α-quartz silica, oxygen self-interstitial (O_i), charge -2, C1 symmetry / HSE06 at r2SCAN's lattice / d_min(O–Si) at the defect (72-atom host supercell, 1 k-point) 1.652 Å